C$_{10}$H$_{6}$As$_{4}$Se$_{4}$ in Fmmm, no. 69 / HSE06+D3(BJ) / energy of formation 0.39 eV/atom
Zr$_{2}$Si in I4/mcm, no. 140 / HSE06 hybrid DFT (remark: doubtful: it includes the strain energy of another functional's geometry) / energy of formation -0.87 eV/atom; vs observed: formation enthalpy = -210 kJ/mol (298 K)
Ti$_{3}$NbC$_{3}$ in Cmcm, no. 63 / DFT-LDA (remark: doubtful: it includes the strain energy of another functional's geometry) / energy of formation -0.77 eV/atom
Cd$_{8}$Ge in I4/mmm, no. 139 / PET-MAD-S 1.6 (machine-learned potential) / energy of formation 0.08 eV/atom
Mg8Ag6AlGa in I4/mmm / HSE06 hybrid DFT / energy of formation -0.18 eV/atom
Cu$_{3}$AsTe$_{4}$ in Pm, no. 6 / HSE06 hybrid DFT (remark: doubtful: it includes the strain energy of another functional's geometry) / energy of formation -0.04 eV/atom
ZnWN$_{2}$ in P6$_{3}$/mmc, no. 194 / RPA@r2SCAN / energy of formation -0.37 eV/atom
KP$_{3}$O$_{8}$ in C2/m, no. 12 / AM05 / energy of formation -2.09 eV/atom